{"formula": "BaPb4Se5", "sg": "Immm", "case": "(010) surface, 9.3 Å film", "xc": "PET-OMat-S (machine-learned potential)", "surface energy [J/m²]": 0.21}
{"formula": "Al2NiRh(110) surface", "sg": "Fm-3m", "case": "d_slab = 12.4 Å", "xc": "PET-OMat-S (machine-learned potential)", "surface energy [J/m²]": 1.45}
{"formula": "BeGeSb2(110) surface", "sg": "I-42d", "case": "d_slab = 10.3 Å", "xc": "DFT-r2SCAN", "surface energy [J/m²]": 0.77}
{"formula": "Au8Pd3(001) surface", "sg": "C2/m", "case": "d_slab = 9.9 Å", "xc": "DFT-PBEsol", "surface energy [J/m²]": 1.66}